Simulation summary

Formula & System & Functional & Remark & Out-of-plane electric field in the film (negative if it opposes the polarization) [MV/cm] \\
\hline
a shorted capacitor of tetragonal (P4mm) PbTiO3 (001) between Pt(001) electrodes & 17 cation planes thick, ending in PbO, fcc Pt strained to fit the film, single domain, with Ba in place of all the outermost cations at its top interface, polarized toward the top interface & LDA on r2SCAN+rVV10 geometries & not checked against measurements; carriers spilled into the film in r2SCAN+rVV10, so barriers and fields reflect a pinned band edge, not the interface & -3.5 \\
(0001)-oriented wurtzite AlN between shorted (110)-oriented tantalum electrodes & 8 cation planes thick, bcc Ta strained to fit the film, abrupt single-domain model & r2SCAN+rVV10 & not checked against measurements & 3.8 \\
a shorted capacitor of polar (Pca21) Hf0.5Zr0.5O2 (001) between Mo(110) electrodes & 8 cation planes thick, ordered alloy, bcc Mo strained to fit the film, abrupt single-domain model, polarization counted from cubic fluorite, with La in place of all the outermost cations and 1/2 O removed for each outermost cation at its top interface, polarized away from the top interface & PBEsol on r2SCAN+rVV10 geometries & not checked against measurements & -4.4 \\
wurtzite-phase AlN (0001) layer between two grounded Ni-terminated NiAl (001) contacts & 8 cation planes thick, CsCl-type NiAl strained to fit the film, abrupt single-domain model & r2SCAN+rVV10 & not checked against measurements; the electrode is strained by up to 6.0% & -3.4 \\
short-circuited Zr(0001)/Pca2_1-ZrO$_2$(001)/Zr(0001) heterostructure & 8 cation planes thick, hcp Zr strained to fit the film, abrupt single-domain model, polarization counted from cubic fluorite & PBEsol on r2SCAN+rVV10 geometries & not checked against measurements; the electrode is strained by up to 6.2%; an electrode reconstructed & 1.1 \\
a shorted capacitor of tetragonal (P4mm) KNbO3 (001) between Au(001) electrodes & 17 cation planes thick, ending in KO, fcc Au strained to fit the film, abrupt single-domain model & LDA on r2SCAN+rVV10 geometries & not checked against measurements; a band edge is near the Fermi level in r2SCAN+rVV10, so carriers may spill into the film & -1.1 \\
tetragonal KNbO$_3$(001) film (space group P4mm) between two short-circuited SrO-terminated SrIrO$_3$(001) electrodes & 17 cation planes thick, ending in NbO2, cubic perovskite SrIrO3 strained to fit the film, abrupt single-domain model & TASK on r2SCAN+rVV10 geometries & not checked against measurements; sensitive to the k-mesh; carriers spilled into the film in r2SCAN+rVV10, so barriers and fields reflect a pinned band edge, not the interface & -2.3 \\
ferroelectric t-BaTiO$_3$(001) (P4mm) between (001)-oriented palladium plates with no voltage across them & 17 cation planes thick, ending in BaO, fcc Pd strained to fit the film, abrupt single-domain model & RPBE on r2SCAN+rVV10 geometries & not checked against measurements & -0.8 \\
a shorted capacitor of tetragonal (P4mm) PbTiO3 (001) between SrO-ended SrRuO3(001) electrodes & 17 cation planes thick, ending in TiO2, cubic perovskite SrRuO3 strained to fit the film, abrupt single-domain model, with Hf in place of all the outermost cations at its top interface, polarized toward the top interface & LDA on r2SCAN+rVV10 geometries & not checked against measurements; sensitive to spin; a band edge is near the Fermi level in r2SCAN+rVV10, so carriers may spill into the film & -4.2 \\
(0001)-oriented wurtzite AlN between shorted (110)-oriented molybdenum electrodes & 6 cation planes thick, bcc Mo strained to fit the film, abrupt single-domain model & r2SCAN+rVV10 & not checked against measurements; the film is so thin that its interfaces distort its middle & 5.2 \\
tetragonal BaTiO$_3$(001) film (space group P4mm) between two short-circuited SrO-terminated SrRuO$_3$(001) electrodes & 17 cation planes thick, ending in TiO2, cubic perovskite SrRuO3 strained to fit the film, abrupt single-domain model, with Zr in place of all the outermost cations at its top interface, polarized toward the top interface & RPBE on r2SCAN+rVV10 geometries & not checked against measurements & -1.7 \\
(0001)-oriented wurtzite Al$_{0.67}$Sc$_{0.33}$N between shorted (111)-oriented palladium electrodes & 8 cation planes thick, ordered alloy with zigzag chains of the rarer cation, fcc Pd strained to fit the film, abrupt single-domain model & r2SCAN+rVV10 & not checked against measurements & -1.6 \\